Simulation summary

r²SCAN predicts that CoNi7Si2Ge2 (Pm) has an energy of formation of -0.4 eV per atom.
HSE predicts that GaZnPdIr2FeTi2 (I212121, orthorhombic) (under uniaxial strain of +1.2% in the [100] direction) has a calculated band gap of 0.0 eV.
HSE predicts that Co2PdNi4 (I4mm) (remark: doubtful: it includes the strain energy of another functional's geometry) has an energy of formation of -0.1 eV per atom.
AM05 gives Ga4ZnPd3Sr2 (P-4m2, tetragonal) a density of states within about 0.2 eV of the Fermi level of 0.534 states/eV per atom.
rev-vdW-DF2 gives GaIn2Te2S (P4mm, tetragonal) (1 GPa) a reflectance at 589 nm of 39.76 %, a refractive index at 589 nm of 3.396, an extinction coefficient at 589 nm of 1.796, a refractive index at 193 nm of 0.898 and an extinction coefficient at 193 nm of 2.005.
r²SCAN predicts that MoTiN2 (P63/mmc, hexagonal) ([1-100], [0001] shear strain component = +2.25%) has a mean distance to the nearest neighbour of 2.137 Å, a shortest distance from N to its first shell of neighbours of 2.132 Å and a longest distance from N to its first shell of neighbours of 2.194 Å.
PET-MAD-S 1.6 (machine-learned potential) gives Hg2Cd2MgSe5 (I-4m2, tetragonal) a volume of 29 Å³ per atom.
HSE predicts that Al4CoTi2 (Cm, monoclinic) has a calculated band gap of 0.0 eV.
HSE predicts that Ag2B2S3Se (P1, triclinic) (P1 chemical order, 40% hetero-pairs) has a volume of 17 Å³ per atom.
r²SCAN gives NbLi3SeTe3 (R3m, rhombohedral) a mean electron mass of 1.44 electron masses.
WC gives Ti3NbCN3 (Amm2) a calculated band gap of 0.0 eV.
PBEsol+DMFT predicts that Hf4VS4Se6 (P3m1, trigonal) has a largest lasting moment of a d shell in the paramagnet of 1.223 μB, a largest instantaneous moment of a d shell of 2.001 μB and a mass enhancement of the quasiparticles of 2.120.
PBEsol0 gives HP1-SiS2 (P21/c) (-3.6% uniaxial strain along [001], other dimensions held) a calculated band gap of 4.8 eV.
PET-OMat-S (machine-learned potential) gives a 2D sheet of TiTe2 a lowest optical phonon at the zone centre (negative if imaginary) of 93.69 cm⁻¹.
HSE gives Ga2Ru8TaZr5 (P2/m, monoclinic) (+2.4% (100) biaxial strain) a volume of 16 Å³ per atom.
When Kr (solid, Fm-3m) is measured, the bulk modulus is 3.45 GPa (0 K). vdW-DF3-opt1 predicts that Kr (P63/mmc) has a bulk modulus of 5 GPa.